Computed values

1. a regular In-O bond near the interface of amorphous Al2O3 on amorphous InGaZnO4, 3.3 Å into the amorphous InGaZnO4 from interface 2, total charge 0, reaction: In-O + H2O → In-OH + H-O: r2SCAN (remark: one path at one site in one model; may include a change elsewhere in the stack; the products have a lower arrangement; not checked against measurements) energy of the final state relative to the neutral site alone and H2O in the gas 0.14 eV
2. ordinary In-O bond in the near-interface region of a-SiO₂ on a-InGaZnO₄, model 2, 0.4 Å into the amorphous SiO2 from interface 1, total charge 0, reaction: In-O + H2O → In-OH + H-O: r2SCAN (remark: one path at one site in one model; the bonds that change differ from those named; an end point may not be fully relaxed; the path dips below its end; not checked against measurements) energy of the final state relative to the neutral site alone and H2O in the gas 1.59 eV
3. regular Si-N bond near the interface of Si3N4 on the polar faces of GaN, 1.1 Å into the amorphous Si3N4 from interface 2, the N face, (000-1), of GaN against Si3N4, total charge 0, reaction: Si-N + H2O → Si-OH + H-N: HISS (remark: one path at one site in one model; the bonds that change differ from those named; an end point may not be fully relaxed; may include a change elsewhere in the stack; the path dips below its end; not checked against measurements) energy of the final state relative to the neutral site alone and H2O in the gas -0.44 eV
4. O vacancy near the interface of orthorhombic Hf₀.₅Zr₀.₅O₂(100) on amorphous SiO₂, 5.0 Å into the amorphous SiO2 from interface 1, total charge 0, reaction: Si-Si + H2O → Si-OH + H-Si: RPBE (remark: one path at one site in one model; may include a change elsewhere in the stack; the products have a lower arrangement; not checked against measurements) energy of the final state relative to the neutral site alone and H2O in the gas -0.96 eV
5. a regular Si-O bond near the interface of HfO2/SiO2 on Si0.75Ge0.25(001) strained to Si, 0.5 Å into the amorphous SiO2 from interface 1, the upper (001) face of Si0.75Ge0.25 against SiO2, total charge 0, reaction: Si-O + H2O → Si-OH + H-O: RPBE (remark: one path at one site in one model; the end differs between HSE06 and r2SCAN; not checked against measurements) energy of the final state relative to the neutral site alone and H2O in the gas 1.34 eV
6. a regular Zn-O bond near the interface of amorphous HfO2 on amorphous InGaZn4O7, 0.2 Å into the amorphous HfO2 from interface 1, total charge 0, reaction: among the atoms of Zn-O + H2O, a step that breaks O-Hf and O-H and forms Ga-O, Zn-O, Zn-O, O-Hf and O-H: HSE06 (remark: one path at one site in one model; an end point may not be fully relaxed; the products have a lower arrangement; not checked against measurements) energy of the final state relative to the neutral site alone and H2O in the gas 0.55 eV